{"formula": "monoclinic Li₃CrV₂O₆", "sg": "C2/m", "xc": "r2SCAN+U+rVV10", "average volume per atom [Å3/atom]": 8.8}
{"formula": "cubic Nb₆FeRh", "sg": "Pm3̄", "xc": "r2SCAN+rVV10", "calculated bandgap [eV]": 0.00}
{"formula": "rhombohedral BaNi₄O₈", "sg": "R3̄m", "xc": "r2SCAN+U+rVV10", "density ρ [g/cc]": 4.73, "E_hull (compound itself excluded from the hull) [meV per atom]": 76}
{"formula": "orthorhombic ZrMnSi", "sg": "Pnma", "xc": "DFT-r2SCAN", "formation energy of the most stable exchange antisite pair [eV]": 2.86}
{"formula": "Ca2Pd2Sb", "sg": "Fdd2", "case": "slab: large", "xc": "RPBE", "remark": "−3.05 eV and −3.25 eV on other faces", "DFT-RPBE adsorption energy of OH relative to that of OOH [eV]": -3.516}
{"formula": "tetragonal Nd₂Be₂SiO₇", "sg": "P4̄2₁m", "xc": "DFT-r2SCAN", "density ρ [g/cc]": 5.45, "E_hull (compound itself excluded from the hull) [meV per atom]": -19}
{"formula": "monoclinic Cu₂HgSnTeSe₃(110) surface", "sg": "Cm", "xc": "r2SCAN+rVV10", "surface formation energy [J/m²]": 0.48}
{"formula": "orthorhombic Y₃BiTe₂", "sg": "Immm", "xc": "DFT-r2SCAN", "total magnetic moment per atom [μB per atom]": 0.00}
{"formula": "orthorhombic SrAu₂GeSe₄", "sg": "I222", "xc": "DFT-HSE06", "calculated Eg^dir [eV]": 1.14, "calculated energy gap including spin-orbit interaction [eV]": 1.11}
{"formula": "rhombohedral ScInO₃", "sg": "R3̄", "xc": "a search for surface states (r2SCAN)", "remark": "may differ on a face or cut of like energy", "calculated Eg(surface, semilocal) [eV]": 3.36}
{"formula": "FeRe2O8", "sg": "C2/m", "case": "neutral O vacancy, O-rich", "xc": "DFT-r2SCAN", "formation energy E_f [eV]": 3.78}
{"formula": "tetragonal Zr₄Co₄Si₇", "sg": "I4/mmm", "xc": "DFT-r2SCAN", "E_form [eV/atom]": -0.77}
{"formula": "Mg2Pt3In", "sg": "Cmmm", "case": "(100) surface", "xc": "DFT-r2SCAN", "surface formation energy [J/m²]": 1.45}
{"formula": "orthorhombic Ba₃CrO₆(110) surface", "sg": "Cmc2₁", "xc": "HSE06, as a correction to r2SCAN", "HSE06 electron affinity [eV]": 2.44, "E_vac − E_VBM (HSE06) [eV]": 4.30}
{"formula": "orthorhombic La₃AlTe₆(110) surface", "sg": "Cmc2₁", "xc": "r2SCAN+rVV10", "surface formation energy [J/m²]": 0.51}
{"formula": "hexagonal PuMnGe", "sg": "P6₃/mmc", "xc": "DFT-r2SCAN", "density ρ [g/cc]": 10.54, "E_hull (compound itself excluded from the hull) [meV per atom]": -42, "cohesive energy of the solid [eV/atom]": 4.00, "Fermi-level density of states [per eV per atom]": 1.37}
{"formula": "triclinic Lu₁₇Al₆WO₃₆", "sg": "P1", "xc": "DFT-r2SCAN", "G-modulus [GPa]": 78, "E [GPa]": 204}
{"formula": "tetragonal ZrPd₅Si(001) surface", "sg": "P4/mmm", "xc": "BEEF-vdW, on RPBE's structures", "energy of adsorption Ead of hydrogen at the BEEF-vdW level [eV]": -0.32, "E_ads of CO (BEEF-vdW) [eV]": -0.60, "BEEF-vdW adsorption energy difference E_ads(H) − E_ads(CO) [eV]": 0.28}
{"formula": "monoclinic CsSb₂F₇", "sg": "C2/c", "xc": "DFT-r2SCAN", "E_form [eV/atom]": -2.66}
{"formula": "rhombohedral Co₃Os₄", "sg": "R3̄m", "xc": "DFT-r2SCAN", "calculated bandgap [eV]": 0.00}
{"formula": "CaZrN2", "sg": "R-3m", "xc": "r2SCAN+rVV10", "bulk elastic modulus [GPa]": 179}
{"formula": "Hg7Cd8TaTe8Se8", "sg": "P1", "xc": "r2SCAN+rVV10", "remark": "the magnetic order is undecided", "total magnetic moment per atom [μB per atom]": 0.00}
{"formula": "orthorhombic Ag₇PbCr₈Hf₈S₃₂", "sg": "Fmm2", "xc": "DFT-HSE06", "calculated bandgap [eV]": 0.00}
{"formula": "rhombohedral IrSi₆₄", "sg": "R3̄m", "case": "Cl interstitial (Clᵢ)", "xc": "DFT-r2SCAN", "remark": "with the framework broken", "Eb of one added Cl atom [eV]": -0.52}
{"formula": "trigonal Ti₆Ga₂O", "sg": "P3̄m1", "xc": "DFT-r2SCAN", "E_form [eV/atom]": -0.97}
{"formula": "cubic Rh₃Pb₇", "sg": "Im3̄m", "xc": "DFT-r2SCAN", "average volume per atom [Å3/atom]": 23.8}
{"formula": "Ca3Zn2P4", "sg": "C2/m", "xc": "DFT-HSE06", "calculated Eg^dir [eV]": 0.15}
{"formula": "monoclinic AlV₃O₉", "sg": "C2/c", "xc": "DFT-r2SCAN", "bulk elastic modulus [GPa]": 50}
{"formula": "hexagonal Zr₅CuPb₃(101̄0) surface", "sg": "P6₃/mcm", "xc": "DFT-r2SCAN", "surface formation energy [J/m²]": 1.28}
{"formula": "monoclinic ZrSnO₄", "sg": "P2/c", "xc": "evGW0", "calculated bandgap [eV]": 5.92}
{"formula": "Y3Pd2Ag3", "sg": "P-62m", "xc": "r2SCAN+rVV10", "G-modulus [GPa]": 31, "E [GPa]": 84}
{"formula": "monoclinic Sr₃PbZr₄(AsO₄)₈", "sg": "C2", "xc": "DFT-PBEsol", "average volume per atom [Å3/atom]": 14.9}